Q: What does r2SCAN with spin–orbit coupling give for Cs3Cr2O8H in C2/c?
A: The r2SCAN gap with the coupling is 3.29 eV.